Computed values

H3O⁺-assisted cleavage of the Si–O bond by HF in water for the Si(OSiH3)3-OH cluster model of SiO2 (associative reaction path, 1 M etchant as a preformed complex, 3 added explicit waters) was studied in ωB97M-V/SMD//B3LYP-D4 (remark: this method missed its lab check), where its Gibbs energy of the reactant complex relative to the separated reactants (25 °C) equals 25.3 kJ/mol, its Gibbs energy of the first transition state relative to the separated reactants (Si-F forms and 2 H transfers, 25 °C) equals 71.9 kJ/mol, its Gibbs energy of the first intermediate relative to the separated reactants (adduct, 25 °C) equals 50.3 kJ/mol, its Gibbs energy of the second intermediate relative to the separated reactants (adduct, 25 °C) equals 32.1 kJ/mol, its Gibbs energy of the third transition state relative to the separated reactants (Si-O breaks, 25 °C) equals 40.7 kJ/mol and its Gibbs energy of the product complex relative to the separated reactants (25 °C) equals 4.8 kJ/mol.
aqueous-phase silicon–oxygen bond cleavage by HF with participation of H3O⁺ in hydrogen silsesquioxane modeled as the SiH2(OH)–OSiH3 cluster (associative reaction path, 1 M etchant as a preformed complex, 3 added explicit waters) was studied in LC-ωPBE-D3(BJ)/SMD//B3LYP-D4 (remark: this method missed its lab check), where its Gibbs energy of the reactant complex relative to the separated reactants (25 °C) equals 32.2 kJ/mol, its Gibbs energy of the first transition state relative to the separated reactants (Si-F forms and 3 H transfers, 25 °C) equals 60.7 kJ/mol, its Gibbs energy of the first intermediate relative to the separated reactants (adduct, 25 °C) equals 22.7 kJ/mol, its Gibbs energy of the second intermediate relative to the separated reactants (adduct, 25 °C) equals 49.2 kJ/mol, its Gibbs energy of the third intermediate relative to the separated reactants (adduct, 25 °C) equals 29.1 kJ/mol and its Gibbs energy of the product complex relative to the separated reactants (25 °C) equals 20.6 kJ/mol.
the aqueous cleavage of the Si-Si bond of SiH(SiH3)(OH)-SiH3 (a cluster model of silicon) by HF2⁻ (3 further explicit waters, etchant at 1 mol/L, associative path) was studied in ωB97M-V/SMD//B3LYP-D4 (remark: this method missed its lab check), where its Gibbs energy of the reactant complex relative to the separated reactants (25 °C) equals 19.5 kJ/mol, its Gibbs energy of the first transition state relative to the separated reactants (Si-F forms and 2 H transfers, 25 °C) equals 54.5 kJ/mol, its Gibbs energy of the first intermediate relative to the separated reactants (adduct, 25 °C) equals 32.7 kJ/mol, its Gibbs energy of the second transition state relative to the separated reactants (Si-Si breaks, 25 °C) equals 61.0 kJ/mol, its Gibbs energy of the second intermediate relative to the separated reactants (with the bond broken and a new group on the center, 25 °C) equals 56.7 kJ/mol and its Gibbs energy of the third transition state relative to the separated reactants (2 H transfers, 25 °C) equals 59.7 kJ/mol.
Within ωB97M-V/C-PCM//B3LYP-D4, the aqueous cleavage of the Ti-O bond of Ti(OH)3-OSi(OH)3 (a cluster model of a silicate of Ti) by acid hydrolysis with H3O⁺ (with 3 extra water molecules treated explicitly, 1 mol L⁻¹ etchant, via hydrolysis) (remark: this method missed its lab check; includes the metal's uptake of water; the metal may hold too few waters; forms with a further bridge, which can be much lower, were left out) is found to have a Gibbs energy of the reactant complex relative to the separated reactants (25 °C) of -1.5 kJ/mol, a Gibbs energy of the transition state relative to the separated reactants (Ti-O breaks, 25 °C) of 29.9 kJ/mol and a Gibbs energy of the product complex relative to the separated reactants (25 °C) of 36.3 kJ/mol.
Within r2SCAN-D4/SMD//B3LYP-D4, HF attack on a Si(OSiH3)(OH)2-OSiH3 cluster representing SiO2 with Si–O bond rupture in aqueous medium (1 further explicit water, etchant at 1 mol/L, associative path) (remark: this method missed its lab check) is found to have a Gibbs energy of the reactant complex relative to the separated reactants (25 °C) of 15.3 kJ/mol, a Gibbs energy of the first transition state relative to the separated reactants (Si-F forms and 2 H transfers, 25 °C) of 70.0 kJ/mol, a Gibbs energy of the first intermediate relative to the separated reactants (adduct, 25 °C) of 21.5 kJ/mol, a Gibbs energy of the second transition state relative to the separated reactants (2 H transfers, 25 °C) of 57.9 kJ/mol, a Gibbs energy of the second intermediate relative to the separated reactants (adduct, 25 °C) of 38.2 kJ/mol and a Gibbs energy of the product complex relative to the separated reactants (25 °C) of 7.4 kJ/mol.
HCl-induced gallium–nitrogen bond cleavage in [Ga(OH)3–NH2]⁻(aq) (a molecular model of GaN under basic conditions) (reactants plus 3 explicit H2O, preformed etchant complex conc. 1 M, incoming group attaches to the metal first) was studied in ωB97M-V/C-PCM//B3LYP-D4 (remark: this method missed its lab check; includes the metal's uptake of water; the metal may hold too few waters), where its Gibbs energy of the reactant complex relative to the separated reactants (25 °C) equals -115.8 kJ/mol, its Gibbs energy of the first transition state relative to the separated reactants (Ga-Cl forms, 25 °C) equals -110.2 kJ/mol, its Gibbs energy of the intermediate relative to the separated reactants (with the bond whole and a new group other than water on the metal, 25 °C) equals -118.3 kJ/mol, its Gibbs energy of the second transition state relative to the separated reactants (Ga-N breaks, 25 °C) equals -91.2 kJ/mol and its Gibbs energy of the product complex relative to the separated reactants (25 °C) equals -105.8 kJ/mol.
NH3-mediated hydrolytic cleavage of the Si–Si bond of the silicon model cluster Si(SiH3)(OH)2-SiH3 in water (with 3 extra explicit water molecules and 1 M etchant, via an associative route) was studied in PBE0-D3(BJ)/SMD//B3LYP-D4 (remark: this method missed its lab check), where its Gibbs energy of the reactant complex relative to the separated reactants (25 °C) equals 5.9 kJ/mol, its Gibbs energy of the first transition state relative to the separated reactants (Si-O forms and H transfer, 25 °C) equals 48.3 kJ/mol, its Gibbs energy of the intermediate relative to the separated reactants (adduct, 25 °C) equals 41.7 kJ/mol and its Gibbs energy of the product complex relative to the separated reactants (25 °C) equals -74.6 kJ/mol.
Within ωB97M-V/C-PCM//B3LYP-D4, the wet chemical oxidation of the Si-Si bond of SiH2(SiH3)-SiH3 (Si cluster model) with aqueous Cl2 (3 extra explicit waters, c(etchant) = 1 mol/L, oxidation in one step) (remark: this method missed its lab check) is found to have a Gibbs energy of the reactant complex relative to the separated reactants (25 °C) of 33.1 kJ/mol, a Gibbs energy of the transition state relative to the separated reactants (Si-O forms, Si-Cl forms, Si-Si breaks, Cl-Cl breaks and 2 H transfers, 25 °C) of 106.2 kJ/mol and a Gibbs energy of the product complex relative to the separated reactants (25 °C) of -344.6 kJ/mol.
the aqueous cleavage of the Si-N bond of SiH(OH)2-NHSiH3 (a cluster model of silicon nitride) by F⁻ (3 further explicit waters, etchant at 1 mol/L, associative path) was studied in DLPNO-CCSD(T)/CBS//B3LYP-D4 plus ωB97M-V/SMD solvation (remark: this method missed its lab check), where its Gibbs energy of the reactant complex relative to the separated reactants (25 °C) equals 25.8 kJ/mol, its Gibbs energy of the first transition state relative to the separated reactants (Si-F forms, 25 °C) equals 38.2 kJ/mol, its Gibbs energy of the first intermediate relative to the separated reactants (adduct, 25 °C) equals 31.7 kJ/mol, its Gibbs energy of the second transition state relative to the separated reactants (H transfer, 25 °C) equals 68.3 kJ/mol, its Gibbs energy of the second intermediate relative to the separated reactants (adduct, 25 °C) equals 58.2 kJ/mol and its Gibbs energy of the product complex relative to the separated reactants (25 °C) equals 2.1 kJ/mol.
Within DLPNO-CCSD(T)/CBS//B3LYP-D4 plus ωB97M-V/SMD solvation, aqueous-phase H3O⁺-mediated hydrolysis of the Si–O linkage in phosphosilicate glass modeled as the Si(OH)3-OPO(OH)2 cluster (with 3 extra explicit water molecules and 1 M etchant, via an associative route) (remark: this method missed its lab check; probably too high, as the hydronium must stay beside the bond) is found to have a Gibbs energy of the reactant complex relative to the separated reactants (25 °C) of 13.8 kJ/mol, a Gibbs energy of the first intermediate relative to the separated reactants (adduct, 25 °C) of 45.1 kJ/mol, a Gibbs energy of the second intermediate relative to the separated reactants (adduct, 25 °C) of 65.2 kJ/mol and a Gibbs energy of the product complex relative to the separated reactants (25 °C) of 18.3 kJ/mol.
HF2⁻ attack on a Si(OH)3-N(CH3)2 cluster representing SiCN with Si–N bond rupture in aqueous medium (with 3 extra explicit water molecules and 1 M etchant, via an associative route) was studied in ωB97M-V/C-PCM//B3LYP-D4 (remark: this method missed its lab check), where its Gibbs energy of the reactant complex relative to the separated reactants (25 °C) equals -2.4 kJ/mol, its Gibbs energy of the first transition state relative to the separated reactants (Si-F forms, 25 °C) equals 21.5 kJ/mol, its Gibbs energy of the intermediate relative to the separated reactants (adduct, 25 °C) equals -32.6 kJ/mol, its Gibbs energy of the second transition state relative to the separated reactants (Si-N breaks and H transfer, 25 °C) equals -29.2 kJ/mol and its Gibbs energy of the product complex relative to the separated reactants (25 °C) equals -59.7 kJ/mol.
the aqueous cleavage of the Si-Ge bond of SiH-Ge at a corner of a ten-atom cage cut from silicon and capped with H, as on a (111) face, with Si elsewhere (a cluster model of SiGe) by OH⁻ (3 more waters included explicitly, 1 mol dm⁻³ etchant, proceeds directly with no adduct) was studied in ωB97M-V/SMD//B3LYP-D4 (remark: this method missed its lab check), where its Gibbs energy of the reactant complex relative to the separated reactants (25 °C) equals 30.4 kJ/mol, its Gibbs energy of the first transition state relative to the separated reactants (Si-O forms, Si-Ge breaks and H transfer, 25 °C) equals 52.7 kJ/mol, its Gibbs energy of the intermediate relative to the separated reactants (with the bond broken and a new group on the center, 25 °C) equals 5.1 kJ/mol, its Gibbs energy of the second transition state relative to the separated reactants (H transfer, 25 °C) equals 41.8 kJ/mol and its Gibbs energy of the product complex relative to the separated reactants (25 °C) equals -36.0 kJ/mol.
Within r2SCAN-D4/SMD//B3LYP-D4, OH⁻ attack on a Hf(OH)3-OHf(OH)3 cluster representing HfO2 with Hf–O bond rupture in aqueous medium (no further explicit waters, etchant at 1 mol/L, hydrolysis) (remark: this method missed its lab check; includes the metal's uptake of water; the metal may hold too few waters; with so few waters the separated reactants lie too high, so the etchant seems too reactive; forms with a further bridge, which can be much lower, were left out) is found to have a Gibbs energy of the reactant complex relative to the separated reactants (25 °C) of -100.9 kJ/mol, a Gibbs energy of the transition state relative to the separated reactants (Hf-O breaks, 25 °C) of -11.3 kJ/mol and a Gibbs energy of the product complex relative to the separated reactants (25 °C) of -15.3 kJ/mol.
the aqueous cleavage of the Ga-O bond of Ga(OH)F(H2O)-OGa(OH)2(H2O) (a cluster model of Ga2O3) by F⁻ (3 further explicit waters, etchant at 1 mol/L, a path on which the metal first binds the new group) was studied in ωB97M-V/SMD//B3LYP-D4 (remark: this method missed its lab check; includes the metal's uptake of water; the metal may hold too few waters; forms with a further bridge, which can be much lower, were left out), where its Gibbs energy of the reactant complex relative to the separated reactants (25 °C) equals -2.2 kJ/mol, its Gibbs energy of the first transition state relative to the separated reactants (Ga-F forms and H transfer, 25 °C) equals 2.1 kJ/mol, its Gibbs energy of the intermediate relative to the separated reactants (with the bond whole and a new group other than water on the metal, 25 °C) equals -21.8 kJ/mol, its Gibbs energy of the second transition state relative to the separated reactants (Ga-O breaks, 25 °C) equals 5.3 kJ/mol and its Gibbs energy of the product complex relative to the separated reactants (25 °C) equals -8.3 kJ/mol.
Within LC-ωPBE-D3(BJ)/SMD//B3LYP-D4, Si–H scission in Si native oxide by NH3(aq) (cluster model: Si(OSiH3)3-H) (with 3 extra explicit water molecules and 1 M etchant, via an associative route) (remark: this method missed its lab check) is found to have a Gibbs energy of the reactant complex relative to the separated reactants (25 °C) of 38.9 kJ/mol, a Gibbs energy of the first transition state relative to the separated reactants (Si-N forms and Si-O forms, 25 °C) of 90.5 kJ/mol, a Gibbs energy of the intermediate relative to the separated reactants (adduct, 25 °C) of 69.4 kJ/mol, a Gibbs energy of the second transition state relative to the separated reactants (Si-H breaks and 3 H transfers, 25 °C) of 128.8 kJ/mol and a Gibbs energy of the product complex relative to the separated reactants (25 °C) of -36.4 kJ/mol.
the aqueous cleavage of the Hf-O bond of Hf(OH)3-OZr(OH)3 (a cluster model of doped or mixed HfO2) by acid hydrolysis with H3O⁺ (with 3 extra water molecules treated explicitly, 1 mol L⁻¹ etchant, via hydrolysis) was studied in ωB97M-V/SMD//B3LYP-D4 (remark: this method missed its lab check; includes the metal's uptake of water; the metal may hold too few waters; forms with a further bridge, which can be much lower, were left out), where its Gibbs energy of the reactant complex relative to the separated reactants (25 °C) equals -97.3 kJ/mol, its Gibbs energy of the transition state relative to the separated reactants (Hf-O breaks, 25 °C) equals -37.3 kJ/mol and its Gibbs energy of the product complex relative to the separated reactants (25 °C) equals -82.1 kJ/mol.
Within r2SCAN-D4/SMD//B3LYP-D4, the aqueous cleavage of the Sn-O bond of Sn(OH)3-OIn(OH)2(H2O) (a cluster model of an oxide of In, Ga, Zn or Sn, such as IGZO or ITO) by F⁻ (3 additional explicit H₂O, etchant at 1 mol L⁻¹, path starting with binding of the new group at the metal center) (remark: this method missed its lab check; includes the metal's uptake of water; the metal may hold too few waters; forms with a further bridge, which can be much lower, were left out) is found to have a Gibbs energy of the reactant complex relative to the separated reactants (25 °C) of -65.7 kJ/mol, a Gibbs energy of the first transition state relative to the separated reactants (Sn-F forms, 25 °C) of -46.6 kJ/mol, a Gibbs energy of the intermediate relative to the separated reactants (with the bond whole and a new group other than water on the metal, 25 °C) of -105.5 kJ/mol, a Gibbs energy of the second transition state relative to the separated reactants (Sn-O breaks, 25 °C) of -62.1 kJ/mol and a Gibbs energy of the product complex relative to the separated reactants (25 °C) of -66.6 kJ/mol.
the aqueous cleavage of the Si-C bond of SiF3-CH(SiH3)2 (a cluster model of SiC or SiCO) by HF (3 further explicit waters, etchant at 1 mol/L, associative path) was studied in PBE0-D3(BJ)/SMD//B3LYP-D4 (remark: this method missed its lab check), where its Gibbs energy of the reactant complex relative to the separated reactants (25 °C) equals 30.3 kJ/mol, its Gibbs energy of the first transition state relative to the separated reactants (Si-F forms and H transfer, 25 °C) equals 34.8 kJ/mol, its Gibbs energy of the intermediate relative to the separated reactants (adduct, 25 °C) equals 11.2 kJ/mol, its Gibbs energy of the second transition state relative to the separated reactants (Si-O forms, Si-C breaks and 2 H transfers, 25 °C) equals 148.3 kJ/mol and its Gibbs energy of the product complex relative to the separated reactants (25 °C) equals -55.7 kJ/mol.
Within ωB97M-V/C-PCM//B3LYP-D4, the aqueous cleavage of the Si-O bond of SiF3-OSiH3 (a cluster model of SiO2) by water (helped by H3PO4) (3 further explicit waters, etchant at 1 mol/L, associative path) (remark: this method missed its lab check) is found to have a Gibbs energy of the reactant complex relative to the separated reactants (25 °C) of 22.3 kJ/mol, a Gibbs energy of the first transition state relative to the separated reactants (Si-O forms, 25 °C) of 42.9 kJ/mol, a Gibbs energy of the first intermediate relative to the separated reactants (adduct, 25 °C) of 24.5 kJ/mol, a Gibbs energy of the second intermediate relative to the separated reactants (adduct, 25 °C) of 37.7 kJ/mol, a Gibbs energy of the third intermediate relative to the separated reactants (adduct, 25 °C) of 33.1 kJ/mol and a Gibbs energy of the fourth transition state relative to the separated reactants (Si-O breaks, 25 °C) of 52.2 kJ/mol.
the Zn-O cleavage step in wet etching of In, Ga, Zn or Sn oxide (e.g. IGZO or ITO) with aqueous HCl (cluster model Zn(OH)(H2O)2-OGa(OH)2(H2O)) (reactants plus 3 explicit H2O, preformed etchant complex conc. 1 M, incoming group attaches to the metal first) was studied in PBE0-D3(BJ)/SMD//B3LYP-D4 (remark: this method missed its lab check; includes the metal's uptake of water; the metal may hold too few waters; forms with a further bridge, which can be much lower, were left out), where its Gibbs energy of the reactant complex relative to the separated reactants (25 °C) equals -60.1 kJ/mol, its Gibbs energy of the first transition state relative to the separated reactants (Zn-Cl forms, 25 °C) equals -48.7 kJ/mol, its Gibbs energy of the intermediate relative to the separated reactants (with the bond whole and a new group other than water on the metal, 25 °C) equals -81.5 kJ/mol, its Gibbs energy of the second transition state relative to the separated reactants (Zn-O breaks, 25 °C) equals -49.7 kJ/mol and its Gibbs energy of the product complex relative to the separated reactants (25 °C) equals -71.9 kJ/mol.
Within LC-ωPBE-D3(BJ)/SMD//B3LYP-D4, the aqueous cleavage of the Ge-O bond of GeH3-OH by H2O2 (keeping its O-O bond) (3 further explicit waters, etchant at 1 mol/L, associative path) (remark: this method missed its lab check) is found to have a Gibbs energy of the reactant complex relative to the separated reactants (25 °C) of 23.1 kJ/mol, a Gibbs energy of the first transition state relative to the separated reactants (Ge-O forms and 4 H transfers, 25 °C) of 90.0 kJ/mol, a Gibbs energy of the intermediate relative to the separated reactants (adduct, 25 °C) of 33.4 kJ/mol and a Gibbs energy of the product complex relative to the separated reactants (25 °C) of 28.0 kJ/mol.
Within ωB97M-V/C-PCM//B3LYP-D4, H3O⁺-assisted hydrolysis of Sn(OH)3–OSn(OH)3 (a cluster mimicking SnO2) at the Sn–O bond in water (1 further explicit water, etchant at 1 mol/L, hydrolysis) (remark: this method missed its lab check; includes the metal's uptake of water; the metal may hold too few waters; with so few waters the separated reactants lie too high, so the etchant seems too reactive; forms with a further bridge, which can be much lower, were left out) is found to have a Gibbs energy of the reactant complex relative to the separated reactants (25 °C) of -58.1 kJ/mol, a Gibbs energy of the transition state relative to the separated reactants (Sn-O breaks, 25 °C) of -11.7 kJ/mol and a Gibbs energy of the product complex relative to the separated reactants (25 °C) of -4.3 kJ/mol.
the aqueous oxidation of the Si-H bond of Si(GeH3)(OH)2-H (a cluster model of SiGe) by HO2⁻ (3 further explicit waters, etchant at 1 mol/L, multistep oxidation) was studied in r2SCAN-D4/SMD//B3LYP-D4 (remark: this method missed its lab check), where its Gibbs energy of the reactant complex relative to the separated reactants (25 °C) equals -19.5 kJ/mol, its Gibbs energy of the first transition state relative to the separated reactants (Si-O forms, 25 °C) equals 13.1 kJ/mol, its Gibbs energy of the intermediate relative to the separated reactants (adduct, 25 °C) equals -7.2 kJ/mol, its Gibbs energy of the second transition state relative to the separated reactants (H-O forms, Si-H breaks and O-O breaks, 25 °C) equals 2.3 kJ/mol and its Gibbs energy of the product complex relative to the separated reactants (25 °C) equals -462.6 kJ/mol.
the aqueous B(OH)2-OSi(OH)3 + H2O reaction with H2SO4 assistance (B-O cleavage, borosilicate glass cluster model) (associative reaction path, 1 M etchant as a preformed complex, 3 added explicit waters) was studied in LC-ωPBE-D3(BJ)/SMD//B3LYP-D4 (remark: this method missed its lab check), where its Gibbs energy of the reactant complex relative to the separated reactants (25 °C) equals 23.0 kJ/mol, its Gibbs energy of the first transition state relative to the separated reactants (B-O forms, 25 °C) equals 51.4 kJ/mol, its Gibbs energy of the first intermediate relative to the separated reactants (adduct, 25 °C) equals 26.8 kJ/mol, its Gibbs energy of the second intermediate relative to the separated reactants (adduct, 25 °C) equals 48.4 kJ/mol, its Gibbs energy of the third transition state relative to the separated reactants (B-O breaks, 25 °C) equals 54.1 kJ/mol and its Gibbs energy of the product complex relative to the separated reactants (25 °C) equals 17.5 kJ/mol.